First-principles data

the 180° domain wall on (100) in polar orthorhombic (Pca21) HfO2, with the tetragonal pattern reversed and the polar layers in register, at +1% biaxial strain across the polar axis | DFT-PBEsol (remark: not checked against measurements) | DW energy 304.1 mJ/m² | barrier per unit wall area for the whole wall to advance one step, oxygen through the cation plane 21.6 mJ/m² | polarization jump across the wall, with O passing through the cation plane 137.5 μC cm⁻²
the 180° domain wall on (100) in polar orthorhombic (Pca21) ZrO2, with the tetragonal pattern reversed and the polar layers in register, strained across the polar axis by 0% along a and +3% along b | LDA on r2SCAN+rVV10 geometries (remark: not checked against measurements) | DW energy 272.8 mJ/m² | barrier per unit wall area for the whole wall to advance one step, oxygen through the cation plane 16.6 mJ/m²